Calculated properties

Compound, Space group, Case, observed, Method, Result
CuScO3, Pnma, -, -, r2SCAN+U+rVV10 with independent particles and r2SCAN+U+rVV10's gap, spread of the onset of absorption between polarisations 0.00 eV; electronic permittivity by independent particles 10.33
(NO)(CO2)(BF4), #8, -, -, BSE on r2SCAN, linear dichroism of the N K edge 25.95 Mb; depth of the N K edge's first peak under the conduction band by the Bethe-Salpeter equation 8.5 eV
HgZn4Te5, P21, (102) surface, -, r2SCAN+rVV10, surface energy 0.35 J/m²
rock-salt SnSe(311) surface, -, -, -, r2SCAN+rVV10, surface energy 0.35 J/m²
alpha-Al2O3, #167, -, "density 3.98 g/cm³ (ceramic, sintered), cohesive energy 6.38 eV per atom (rhombohedral, atomization enthalpy at 298 K, thermochemical cycle)", DFT-r2SCAN, density 3.99 g/cm³; energy above competing phases -313 meV/atom; cohesive energy 6.45 eV/atom
RbNa2Bi, Fm-3m, -, -, "r2SCAN+rVV10, at 300 K with vibrations", volume at 300 K with vibrations by r2SCAN 32.51 Å³ per atom
MgSeO3, #62, -, -, r2SCAN+rVV10, volume 11.2 Å³ per atom
SrSn2S3, #44, -, -, r2SCAN+rVV10 with independent particles and HSE06's gap, spread of the onset of absorption between polarisations 0.61 eV; electronic permittivity by independent particles 13.03; limiting solar efficiency of a film 500 nm thick 24.0 %; absorption coefficient at 589 nm 20.67 per μm